At the TASK level, an In vacancy near the interface of Al2O3 on In-terminated InP(001) (9.4 Å into the InP from interface 2, the lower cation-terminated (001) face of InP against Al2O3, at a site bonded to 4 P) (remark: one site in one model; the defect moves or rebonds away from this site; the same calculation in HSE06 missed its lab check) shows an Et − Ev (+1/-3), InP of 0.93 eV.